ZnCoB (space group #129) by SCAN → density of states within about 0.2 eV of the Fermi energy 0.208 states/eV per atom